DFT results

HgMoO6Ti (P3) by HSE06 -> calculated band gap Eg 3.05 eV
Mn4TaTi (F-43m) by r²SCAN -> B0 130 GPa
AlFe2Ni (Immm) by r²SCAN -> free-carrier plasma energy without interband screening 6.03 eV, minimum principal-axis bare plasma energy ħω_p,min 5.52 eV, lowest plasmon frequency 16.84 eV, plasmonic FOM (−Re ε/Im ε) at 633 nm 0.41, fraction of incident sunlight absorbed by an opaque specimen 37 %, visible light transmittance of a 10 nm film 32 %
rhombohedral N3Na by r²SCAN (remark: elastically unstable) -> elastic stiffness C11 37.8 GPa, elastic stiffness C12 14.0 GPa, elastic stiffness C13 21.8 GPa, elastic stiffness C33 104 GPa, elastic stiffness C44 -6.3 GPa, elastic stiffness C14 -0.4 GPa